Computed values

the interface of InGaP (43.75% In) with ZnSTe (75% Te), pseudomorphic on GaAs0.75Sb0.25(110) was studied in HSE06 with spin–orbit coupling (remark: this method failed a lab check: barrier for electrons), where its CBO (ZnS0.25Te0.75 − In0.4375Ga0.5625P) equals 0.591 eV.
Within HSE06 with spin–orbit coupling, the interface of SiGe (50% Ge) with SiGe (84.375% Ge), pseudomorphic on Si0.5Ge0.5(001) is found to have a CBO (Si0.15625Ge0.84375 − Si0.5Ge0.5) of 0.188 eV, a VBO (Si0.5Ge0.5 − Si0.15625Ge0.84375) of -0.361 eV, a theoretical band gap of Si0.5Ge0.5 of 0.968 eV and a theoretical band gap of Si0.15625Ge0.84375 of 0.794 eV.
Within a dielectric-dependent hybrid with spin–orbit coupling, the interface of β-(In0.125Ga0.875)2O3 with β-Al1.25In0.5Ga0.25O3, pseudomorphic on β-Al0.25In0.25Ga1.5O3(010) is found to have a CBO (β-Al1.25In0.5Ga0.25O3 − β-(In0.125Ga0.875)2O3) of 0.643 eV, a theoretical band gap of β-(In0.125Ga0.875)2O3 of 4.79 eV and a theoretical band gap of β-Al1.25In0.5Ga0.25O3 of 5.53 eV.
the interface of SrSnO3 with AgNbO3, pseudomorphic on KTaO3(001) was studied in a dielectric-dependent hybrid with spin–orbit coupling (remark: this method failed a lab check: barrier for electrons), where its CBO (AgNbO3 − SrSnO3) equals -0.874 eV.
Si0.875Sn0.125/Ge on Si(001) was studied in HSE06 with spin–orbit coupling, where its CBO (Ge − Si0.875Sn0.125) equals 0.421 eV, its VBO (Si0.875Sn0.125 − Ge) equals -0.566 eV, its theoretical band gap of Si0.875Sn0.125 equals 0.600 eV and its theoretical band gap of Ge equals 0.455 eV.
the interface of InAs with InAlAs (56.25% In), pseudomorphic on In0.75Al0.25As(001) was studied in HSE06 with spin–orbit coupling, where its CBO (In0.5625Al0.4375As − InAs) equals 0.581 eV, its VBO (InAs − In0.5625Al0.4375As) equals 0.250 eV, its theoretical band gap of InAs equals 0.316 eV and its theoretical band gap of In0.5625Al0.4375As equals 1.15 eV.
Within HSE06 with spin–orbit coupling, the interface of InGaAs (87.5% In) with AlAsSb (75% Sb), pseudomorphic on In0.625Al0.375As(001) is found to have a CBO (AlAs0.25Sb0.75 − In0.875Ga0.125As) of 1.09 eV, a VBO (In0.875Ga0.125As − AlAs0.25Sb0.75) of -0.123 eV, a theoretical band gap of In0.875Ga0.125As of 0.362 eV and a theoretical band gap of AlAs0.25Sb0.75 of 1.33 eV.
the interface of SiGe (37.5% Ge) with Si, pseudomorphic on Si(001) was studied in HSE06 with spin–orbit coupling, where its CBO (Si − Si0.625Ge0.375) equals -0.125 eV, its VBO (Si0.625Ge0.375 − Si) equals 0.392 eV, its theoretical band gap of Si0.625Ge0.375 equals 0.856 eV and its theoretical band gap of Si equals 1.12 eV.
Within HSE06 with spin–orbit coupling, the interface of InAsSb (6.25% Sb) with InGaSb (43.75% In), pseudomorphic on InAs(001) is found to have a CBO (In0.4375Ga0.5625Sb − InAs0.9375Sb0.0625) of 0.789 eV, a VBO (InAs0.9375Sb0.0625 − In0.4375Ga0.5625Sb) of -0.669 eV, a theoretical band gap of InAs0.9375Sb0.0625 of 0.212 eV and a theoretical band gap of In0.4375Ga0.5625Sb of 0.333 eV.
Within HSE06 with spin–orbit coupling, Si0.09375Ge0.90625/Si0.46875Ge0.53125 on Si0.375Ge0.625(001) is found to have a CBO (Si0.46875Ge0.53125 − Si0.09375Ge0.90625) of -0.245 eV, a VBO (Si0.09375Ge0.90625 − Si0.46875Ge0.53125) of 0.358 eV, a theoretical band gap of Si0.09375Ge0.90625 of 0.802 eV and a theoretical band gap of Si0.46875Ge0.53125 of 0.914 eV.
Within a dielectric-dependent hybrid with spin–orbit coupling, the interface of β-(Al0.125Ga0.875)2O3 with β-AlIn0.5Ga0.5O3, pseudomorphic on β-Ga2O3(010) is found to have a CBO (β-AlIn0.5Ga0.5O3 − β-(Al0.125Ga0.875)2O3) of -0.192 eV, a theoretical band gap of β-(Al0.125Ga0.875)2O3 of 5.24 eV and a theoretical band gap of β-AlIn0.5Ga0.5O3 of 5.14 eV.
the interface of Ge with SiGe (75% Ge), pseudomorphic on Ge0.875Sn0.125(001) was studied in HSE06 with spin–orbit coupling, where its CBO (Si0.25Ge0.75 − Ge) equals -0.0536 eV, its VBO (Ge − Si0.25Ge0.75) equals 0.119 eV, its theoretical band gap of Ge equals 0.401 eV and its theoretical band gap of Si0.25Ge0.75 equals 0.467 eV.
the interface of Al0.6875Ga0.3125P0.625Sb0.375 with AlP, pseudomorphic on GaAs(001) was studied in HSE06 with spin–orbit coupling, where its CBO (AlP − Al0.6875Ga0.3125P0.625Sb0.375) equals -0.482 eV, its VBO (Al0.6875Ga0.3125P0.625Sb0.375 − AlP) equals 0.959 eV, its theoretical band gap of Al0.6875Ga0.3125P0.625Sb0.375 equals 1.41 eV and its theoretical band gap of AlP equals 1.89 eV.
the interface of AlGaN (62.5% Al) with InAlN (25% In), pseudomorphic on Al0.625Ga0.375N(0001) was studied in HSE06 with spin–orbit coupling, where its CBO (In0.25Al0.75N − Al0.625Ga0.375N) equals -0.731 eV, its theoretical band gap of Al0.625Ga0.375N equals 4.61 eV and its theoretical band gap of In0.25Al0.75N equals 3.55 eV.
Within HSE06 with spin–orbit coupling, In0.4375Ga0.5625As0.5Sb0.5/In0.625Al0.375As0.6875Sb0.3125 on InAs(001) is found to have a CBO (In0.625Al0.375As0.6875Sb0.3125 − In0.4375Ga0.5625As0.5Sb0.5) of 0.189 eV, a VBO (In0.4375Ga0.5625As0.5Sb0.5 − In0.625Al0.375As0.6875Sb0.3125) of 0.244 eV, a theoretical band gap of In0.4375Ga0.5625As0.5Sb0.5 of 0.334 eV and a theoretical band gap of In0.625Al0.375As0.6875Sb0.3125 of 0.767 eV.
the interface of InGaAs (81.25% In) with In0.125Al0.75Ga0.125As0.4375Sb0.5625, pseudomorphic on In0.75Al0.25As(001) was studied in HSE06 with spin–orbit coupling, where its CBO (In0.125Al0.75Ga0.125As0.4375Sb0.5625 − In0.8125Ga0.1875As) equals 1.18 eV, its VBO (In0.8125Ga0.1875As − In0.125Al0.75Ga0.125As0.4375Sb0.5625) equals -0.0924 eV, its theoretical band gap of In0.8125Ga0.1875As equals 0.406 eV and its theoretical band gap of In0.125Al0.75Ga0.125As0.4375Sb0.5625 equals 1.49 eV.